Relaxed structures from a DFT study of Si on Zn's site in MgZnO2 (Pmc21)

They can include metastable forms and reference structures, such as a clean host or a free molecule. Learned potentials proposed many of the starting structures, and made any amorphous part.

A periodic cell (Mg16O32SiZn15, charge +2), relaxed in r2SCAN with forces of up to 0.16 eV/Å left:
64
Lattice="-6.5291 5.614 5.1527 -6.5291 5.614 -5.1527 -6.5291 -5.614 5.1527" pbc="T T T"
Mg -6.504 4.642 -2.582
O -4.898 3.746 -1.978
O -8.143 3.77 -1.999
O -9.768 6.51 -1.967
Mg -9.776 0.946 0.008
Mg -6.524 0.962 -0.012
Mg -3.273 0.961 -0.012
Zn -8.156 3.75 -0.013
Zn -4.899 3.739 0.011
Zn -11.428 3.828 -0.021
Mg -13.063 6.561 0.015
Mg -9.793 6.56 0.015
Zn -11.428 9.353 -0.012
O -8.17 1.863 0.597
O -4.898 1.861 0.603
O -13.055 4.671 0.622
O -9.8 4.67 0.621
O -6.535 4.721 0.572
O -11.428 7.473 0.577
O -13.051 10.326 0.617
O -11.428 1.84 0.893
Zn -14.784 1.93 2.545
Zn -8.075 1.927 2.546
Mg -9.823 -0.972 2.57
Mg -6.538 -0.969 2.557
Mg -3.26 -0.97 2.556
Si -11.427 1.857 2.56
Zn -4.899 1.864 2.588
Mg -13.081 4.637 2.582
Mg -9.774 4.636 2.581
Mg -6.523 4.678 2.563
Zn -14.682 7.481 2.575
Zn -11.427 7.48 2.565
O -11.427 3.443 3.047
O -12.783 1.061 3.092
O -10.071 1.061 3.093
O -4.899 -1.875 3.181
O -8.183 -1.845 3.152
O -6.558 0.897 3.185
O -14.701 3.752 3.175
O -8.154 3.751 3.175
O -4.898 3.752 3.153
O -13.047 6.501 3.168
O -9.806 6.5 3.168
O -16.335 6.553 3.205
Zn -8.169 -1.863 5.139
Mg -6.55 -4.669 5.16
Mg -13.045 0.975 5.17
Mg -9.81 0.976 5.171
Zn -14.714 3.744 5.17
Zn -11.427 3.74 5.236
Zn -8.142 3.744 5.168
O -8.156 -3.751 5.749
O -9.79 -0.893 5.725
O -14.68 1.855 5.725
O -11.428 1.872 5.738
O -8.175 1.856 5.726
O -13.049 4.686 5.719
O -9.807 4.686 5.719
O -16.334 4.712 5.769
Mg -9.803 -0.935 7.716
Zn -14.7 1.867 7.727
Zn -11.427 1.863 7.723
O -13.048 0.939 8.357

A periodic cell (Mg40O80SiZn39, charge +2), relaxed in r2SCAN:
160
Lattice="13.0582 0 0 6.5291 5.614 -10.3053 6.5291 11.228 5.1527" pbc="T T T"
O 8.161 7.45 -9.403
Zn 11.522 7.544 -7.758
Zn 17.853 7.546 -7.759
Mg 6.55 4.64 -7.726
Mg 9.77 4.64 -7.726
Mg 13.056 4.646 -7.734
Mg 16.322 4.648 -7.735
Si 8.161 7.472 -7.735
Zn 14.686 7.484 -7.717
Mg 9.814 10.263 -7.717
Mg 13.069 10.291 -7.718
Mg 16.309 10.291 -7.718
Mg 19.566 10.263 -7.718
O 6.804 6.677 -7.198
O 9.519 6.677 -7.197
O 8.16 9.062 -7.249
O 13.033 6.522 -7.114
O 16.342 6.523 -7.115
O 11.422 9.363 -7.126
O 14.689 9.359 -7.131
O 17.957 9.364 -7.127
O 19.605 12.111 -7.121
O 22.831 12.112 -7.122
O 13.056 12.153 -7.115
O 16.319 12.153 -7.116
Zn 14.69 3.741 -5.166
Zn 14.687 14.97 -5.161
Zn 17.949 14.979 -5.152
Zn 21.216 14.979 -5.154
Zn 24.483 14.978 -5.151
Zn 4.883 3.738 -5.141
Zn 8.161 3.727 -5.128
Zn 11.437 3.737 -5.14
Mg 6.542 6.583 -5.113
Mg 9.779 6.583 -5.112
Mg 13.062 6.558 -5.133
Mg 16.316 6.559 -5.133
Zn 11.457 9.367 -5.125
Zn 14.689 9.358 -5.136
Zn 17.927 9.366 -5.126
Mg 13.062 12.199 -5.142
Mg 16.32 12.199 -5.142
Mg 19.585 12.206 -5.147
Mg 22.854 12.206 -5.147
Zn 8.163 9.356 -5.02
O 6.526 4.715 -4.582
O 9.795 4.715 -4.581
O 8.161 7.481 -4.554
O 11.416 7.47 -4.595
O 14.689 7.471 -4.565
O 17.963 7.47 -4.596
O 9.79 10.308 -4.584
O 19.593 10.308 -4.585
O 11.428 13.103 -4.555
O 17.953 13.104 -4.556
O 21.22 13.098 -4.565
O 13.066 4.688 -4.541
O 16.313 4.689 -4.541
O 13.064 10.323 -4.539
O 16.317 10.322 -4.541
O 14.691 13.107 -4.548
O 13.066 15.946 -4.522
O 16.309 15.946 -4.523
O 19.58 15.929 -4.547
O 22.854 15.929 -4.547
Zn 14.693 1.847 -2.618
Zn 4.898 1.861 -2.575
Zn 8.164 1.862 -2.563
Zn 11.433 1.86 -2.576
Mg 13.059 4.643 -2.577
Mg 16.321 4.644 -2.576
Mg 6.528 4.652 -2.59
Mg 9.793 4.652 -2.59
Zn 11.43 7.482 -2.577
Zn 14.685 7.487 -2.568
Zn 17.943 7.481 -2.577
Mg 9.806 10.283 -2.579
Mg 13.063 10.279 -2.56
Mg 16.319 10.279 -2.562
Mg 19.576 10.284 -2.58
Zn 11.442 13.112 -2.565
Zn 14.695 13.093 -2.558
Zn 17.945 13.114 -2.566
Zn 21.224 13.099 -2.576
Zn 8.158 7.482 -2.532
O 4.897 3.746 -1.986
O 11.425 3.745 -1.988
O 14.69 3.714 -1.952
O 8.161 3.753 -1.992
O 6.521 6.525 -1.987
O 9.796 6.525 -1.986
O 13.055 6.514 -1.977
O 16.319 6.515 -1.976
O 8.162 9.38 -2.017
O 11.426 9.361 -1.999
O 14.691 9.364 -1.984
O 17.956 9.361 -2
O 9.806 12.156 -1.989
O 13.062 12.154 -1.96
O 16.326 12.154 -1.96
O 19.581 12.157 -1.99
O 11.443 15.02 -1.981
O 14.689 14.993 -1.968
O 17.935 15.021 -1.979
O 21.219 14.986 -1.995
Mg 3.282 0.941 0.007
Mg 13.04 0.941 0.007
Mg 6.533 0.951 -0.005
Mg 9.79 0.951 -0.005
Zn 8.163 3.745 0
Zn 4.919 3.757 -0.011
Zn 11.407 3.757 -0.015
Zn 14.692 3.836 -0.017
Mg 6.527 6.572 -0.004
Mg 9.796 6.573 -0.002
Mg 13.054 6.571 -0.001
Mg 16.326 6.572 0
Zn 8.166 9.368 -0.009
Zn 11.43 9.354 0.003
Zn 14.694 9.353 0.008
Zn 17.96 9.355 0.001
Mg 9.8 12.182 -0.018
Mg 13.06 12.179 0.013
Mg 16.326 12.179 0.013
Mg 19.587 12.182 -0.019
O 4.881 1.862 0.605
O 8.161 1.857 0.603
O 11.441 1.863 0.604
O 3.262 4.674 0.629
O 6.53 4.695 0.614
O 9.795 4.695 0.613
O 13.063 4.673 0.628
O 8.161 7.481 0.575
O 11.429 7.469 0.594
O 14.69 7.46 0.588
O 17.952 7.469 0.592
O 9.798 10.316 0.597
O 13.06 10.304 0.604
O 16.328 10.304 0.603
O 19.59 10.316 0.596
O 11.424 13.09 0.594
O 14.693 13.088 0.601
O 17.963 13.089 0.594
O 21.222 13.086 0.571
Zn 4.891 7.482 2.581
Zn 8.157 7.492 2.569
Zn 11.428 7.481 2.584
Zn 14.687 7.492 2.573
Mg 6.53 10.271 2.568
Mg 9.793 10.271 2.569
Mg 13.055 10.267 2.576
Mg 16.326 10.266 2.576
O 8.161 9.374 3.168
O 11.421 9.364 3.17
O 14.69 9.364 3.164
O 17.959 9.364 3.171
O 13.054 12.143 3.184
O 16.332 12.143 3.183
O 9.776 12.152 3.214
O 19.609 12.151 3.215

A periodic cell (Mg16O32SiZn15, charge +2), relaxed in HSE06 with forces of up to 0.20 eV/Å left:
64
Lattice="-6.5291 5.614 5.1527 -6.5291 5.614 -5.1527 -6.5291 -5.614 5.1527" pbc="T T T"
Mg -6.498 4.638 -2.586
O -4.899 3.747 -1.968
O -8.139 3.774 -2.002
O -9.763 6.511 -1.971
Mg -9.769 0.946 0.007
Mg -6.522 0.961 -0.011
Mg -3.275 0.961 -0.012
Zn -4.899 3.73 0.021
Zn -11.427 3.827 -0.022
Zn -8.152 3.752 -0.018
Mg -13.063 6.565 0.014
Mg -9.791 6.565 0.013
Zn -11.427 9.344 -0.014
O -8.166 1.865 0.595
O -4.899 1.853 0.611
O -13.056 4.672 0.611
O -9.799 4.673 0.613
O -6.532 4.724 0.576
O -11.427 7.469 0.582
O -13.046 10.327 0.614
O -11.426 1.837 0.886
Zn -14.785 1.935 2.539
Si -11.428 1.859 2.548
Zn -8.071 1.935 2.54
Mg -9.829 -0.977 2.568
Mg -6.539 -0.969 2.556
Mg -3.257 -0.969 2.558
Zn -4.899 1.862 2.595
Mg -13.083 4.634 2.57
Mg -9.772 4.635 2.571
Mg -6.521 4.678 2.568
Zn -14.675 7.484 2.577
Zn -11.428 7.484 2.566
O -12.777 1.061 3.095
O -10.077 1.062 3.092
O -11.427 3.44 3.053
O -4.899 -1.872 3.181
O -8.186 -1.839 3.151
O -6.564 0.896 3.183
O -14.699 3.755 3.173
O -8.156 3.755 3.173
O -4.899 3.751 3.154
O -13.044 6.494 3.167
O -9.811 6.494 3.167
O -16.328 6.553 3.204
Zn -8.175 -1.862 5.135
Mg -6.556 -4.667 5.163
Mg -13.049 0.977 5.175
Mg -9.806 0.977 5.175
Zn -14.719 3.746 5.166
Zn -11.427 3.728 5.246
Zn -8.137 3.746 5.167
O -8.16 -3.749 5.748
O -9.794 -0.889 5.729
O -14.681 1.859 5.729
O -11.428 1.861 5.749
O -8.175 1.859 5.729
O -13.048 4.684 5.715
O -9.807 4.684 5.716
O -16.338 4.714 5.769
Mg -9.805 -0.937 7.722
Zn -14.708 1.87 7.73
Zn -11.428 1.861 7.734
O -13.056 0.939 8.359

A periodic cell (Mg16O32SiZn15, charge +1, net moment 1 μB), relaxed in HSE06 with forces of up to 0.15 eV/Å left:
64
Lattice="-6.5291 5.614 5.1527 -6.5291 5.614 -5.1527 -6.5291 -5.614 5.1527" pbc="T T T"
Mg -6.501 4.641 -2.584
O -4.899 3.747 -1.974
O -8.14 3.773 -2.003
O -9.766 6.512 -1.968
Mg -9.77 0.946 0.009
Mg -6.521 0.959 -0.012
Mg -3.275 0.959 -0.012
Zn -4.898 3.737 0.017
Zn -11.427 3.821 -0.02
Zn -8.156 3.755 -0.016
Mg -13.063 6.563 0.013
Mg -9.792 6.563 0.013
Zn -11.427 9.35 -0.017
O -8.165 1.867 0.593
O -4.898 1.86 0.604
O -13.054 4.676 0.619
O -9.801 4.677 0.619
O -6.533 4.726 0.574
O -11.428 7.473 0.578
O -13.047 10.328 0.616
O -11.428 1.833 0.901
Zn -14.774 1.924 2.544
Zn -8.082 1.924 2.544
Mg -9.825 -0.973 2.569
Mg -6.54 -0.966 2.558
Mg -3.257 -0.966 2.558
Si -11.427 1.853 2.561
Zn -4.899 1.858 2.591
Mg -13.083 4.634 2.577
Mg -9.772 4.634 2.577
Mg -6.521 4.679 2.564
Zn -14.679 7.481 2.577
Zn -11.428 7.48 2.564
O -11.428 3.434 3.046
O -8.186 -1.841 3.15
O -12.776 1.057 3.095
O -10.078 1.058 3.094
O -4.899 3.751 3.149
O -4.899 -1.872 3.178
O -6.561 0.898 3.185
O -14.704 3.752 3.17
O -8.151 3.752 3.17
O -16.332 6.549 3.207
O -13.045 6.494 3.168
O -9.81 6.494 3.168
Zn -8.17 -1.858 5.136
Mg -6.556 -4.668 5.162
Mg -13.046 0.978 5.174
Mg -9.809 0.978 5.174
Zn -14.716 3.747 5.165
Zn -11.427 3.734 5.237
Zn -8.139 3.747 5.165
O -8.161 -3.747 5.745
O -9.793 -0.888 5.728
O -14.681 1.858 5.726
O -11.427 1.868 5.745
O -8.174 1.858 5.727
O -13.049 4.687 5.719
O -9.806 4.688 5.72
O -16.337 4.714 5.769
Mg -9.805 -0.935 7.717
Zn -14.705 1.867 7.729
Zn -11.428 1.862 7.731
O -13.053 0.935 8.36

A periodic cell (Mg16O32SiZn15, charge +2), relaxed in DD-RSH-CAM with forces of up to 0.17 eV/Å left:
64
Lattice="-6.5291 5.614 5.1527 -6.5291 5.614 -5.1527 -6.5291 -5.614 5.1527" pbc="T T T"
Mg -6.494 4.637 -2.59
O -4.898 3.743 -1.981
O -8.135 3.779 -2.006
O -9.765 6.52 -1.968
Mg -9.763 0.931 0.019
Mg -6.517 0.945 -0.014
Mg -3.28 0.945 -0.014
Zn -4.899 3.737 0.016
Zn -11.428 3.832 -0.014
Zn -8.147 3.754 -0.019
Mg -13.067 6.558 0.01
Mg -9.789 6.558 0.011
Zn -11.428 9.346 -0.02
O -8.161 1.859 0.587
O -4.898 1.854 0.596
O -13.06 4.672 0.615
O -9.795 4.672 0.614
O -6.531 4.726 0.582
O -11.428 7.465 0.571
O -13.051 10.318 0.618
O -11.429 1.832 0.909
Zn -14.787 1.94 2.533
Zn -8.07 1.939 2.533
Mg -9.832 -0.977 2.562
Mg -6.542 -0.956 2.566
Mg -3.255 -0.956 2.566
Si -11.426 1.859 2.558
Zn -4.899 1.863 2.583
Mg -13.097 4.645 2.564
Mg -9.759 4.644 2.564
Mg -6.517 4.69 2.57
Zn -14.683 7.483 2.577
Zn -11.427 7.472 2.562
O -11.428 3.432 3.04
O -8.191 -1.836 3.147
O -12.771 1.071 3.084
O -10.082 1.071 3.086
O -4.898 3.756 3.147
O -4.899 -1.862 3.184
O -6.561 0.906 3.184
O -14.706 3.761 3.167
O -8.15 3.761 3.166
O -13.049 6.496 3.169
O -9.806 6.496 3.169
O -16.333 6.556 3.221
Zn -8.179 -1.86 5.134
Mg -6.563 -4.683 5.17
Mg -13.036 0.971 5.178
Mg -9.818 0.971 5.179
Zn -14.708 3.743 5.165
Zn -8.147 3.743 5.164
Zn -11.427 3.726 5.254
O -8.165 -3.755 5.739
O -9.795 -0.889 5.734
O -14.675 1.849 5.722
O -8.18 1.85 5.723
O -13.047 4.681 5.731
O -9.808 4.681 5.731
O -11.427 1.862 5.76
O -16.334 4.704 5.77
Mg -9.809 -0.923 7.722
Zn -14.701 1.868 7.729
Zn -11.427 1.868 7.743
O -13.051 0.942 8.372

A periodic cell (Mg16O32SiZn15, charge +1, net moment 1 μB), relaxed in DD-RSH-CAM with forces of up to 0.15 eV/Å left:
64
Lattice="-6.5291 5.614 5.1527 -6.5291 5.614 -5.1527 -6.5291 -5.614 5.1527" pbc="T T T"
Mg -6.498 4.639 -2.589
O -4.899 3.748 -1.981
O -8.138 3.779 -2.006
O -9.767 6.518 -1.965
Mg -9.762 0.93 0.012
Mg -6.52 0.947 -0.012
Mg -3.277 0.947 -0.012
Zn -4.898 3.735 0.017
Zn -11.427 3.83 -0.016
Zn -8.148 3.756 -0.017
Mg -13.065 6.559 0.011
Mg -9.79 6.559 0.011
Zn -11.427 9.35 -0.021
O -8.163 1.861 0.586
O -4.899 1.853 0.595
O -13.06 4.677 0.616
O -9.795 4.677 0.616
O -6.528 4.727 0.584
O -11.427 7.468 0.572
O -13.049 10.322 0.62
O -11.427 1.825 0.9
Zn -14.778 1.931 2.539
Si -11.428 1.857 2.549
Zn -8.078 1.931 2.539
Mg -9.828 -0.975 2.564
Mg -6.541 -0.955 2.564
Mg -3.256 -0.955 2.565
Zn -4.899 1.86 2.585
Mg -13.092 4.646 2.564
Mg -9.763 4.646 2.564
Mg -6.519 4.687 2.57
Zn -14.681 7.482 2.578
Zn -11.428 7.473 2.563
O -11.427 3.428 3.042
O -8.188 -1.835 3.147
O -12.766 1.066 3.091
O -10.089 1.066 3.091
O -4.898 3.756 3.145
O -4.899 -1.863 3.179
O -6.56 0.904 3.187
O -14.702 3.761 3.165
O -8.153 3.761 3.165
O -13.047 6.494 3.173
O -9.809 6.494 3.173
O -16.332 6.551 3.215
Zn -8.177 -1.858 5.135
Mg -6.564 -4.684 5.165
Mg -13.043 0.97 5.179
Mg -9.812 0.97 5.179
Zn -14.71 3.746 5.164
Zn -8.145 3.746 5.164
Zn -11.427 3.73 5.251
O -8.163 -3.753 5.739
O -9.797 -0.887 5.736
O -14.678 1.852 5.722
O -8.178 1.852 5.722
O -13.05 4.685 5.731
O -9.805 4.685 5.731
O -11.428 1.859 5.753
O -16.335 4.708 5.773
Mg -9.807 -0.927 7.723
Zn -14.703 1.868 7.731
Zn -11.428 1.866 7.741
O -13.052 0.937 8.368
